Computed values

Compound	System	Method	Remark	O 1s binding energy shift in the initial-state approximation, relative to the O mean in the pristine film [eV]	Initial-state O 1s core-level shift (CLS) from the same atom's binding energy in the pristine structure [eV]
low-density amorphous InGaZnO₄ (5.53 g/cm³)	O atom (bonded to 1 In and 2 Ga; 3.68 Å from the defect) at interstitial H (charge -1; as H on metal; nearest metals Ga at 1.5 Å, Ga at 2.5 Å, Zn at 2.8 Å, Ga at 3.3 Å and Ga at 3.4 Å)	r²SCAN	not checked against measurements; a learned potential made the glass; usually not the lowest form at this charge; includes a lasting rearrangement of the glass; without the cell's charged background, about 0.2 eV higher per unit of positive charge; with the core hole its sign may differ	0.38	-0.09